crystal	theory	minimum Al distance at the step's foot [angstrom]	magnitude of the Hirshfeld spin moment at the step's foot [Bohr magnetons]
single Pd adatom at a close-packed step on the Al(100) surface	r2SCAN+rVV10	2.43	0.00